Simulation summary

## amorphous oxide with a metal composition of In:Ga:Zn = 2:3:1, O atom (bonded to 1 In and 2 Ga; 2.72 Å from the defect) at an O vacancy with one H 2.0 Å away (charge -1; as H on metal; the missing O was bonded to 1 In and 2 Ga; the metals nearest to the vacant site are In at 1.5 Å, Ga at 2.0 Å, Ga at 2.6 Å, Zn at 3.3 Å and Ga at 3.4 Å)
HSE06 on r2SCAN geometries results
remark: such values missed their lab check; a learned potential made the glass; it may ionize in a larger cell; metals trap two of the electrons, and in HSE06 such forms are almost never as stable as charge +1
quadrupole coupling C_Q of ¹⁷O: 4.84 MHz

## amorphous ternary oxide containing indium and gallium in a mole ratio of 1 to 2, O atom (bonded to 1 In and 3 Ga; 2.82 Å from the defect) at an O vacancy (charge 0; the missing O was bonded to 2 In and 2 Ga; nearest metals In at 1.8 Å, Ga at 2.1 Å, Ga at 2.1 Å, In at 2.6 Å and Ga at 3.3 Å)
r²SCAN results
remark: such values missed their lab check; a learned potential made the glass
quadrupole coupling C_Q of ¹⁷O: -3.63 MHz
field-gradient asymmetry η: 0.58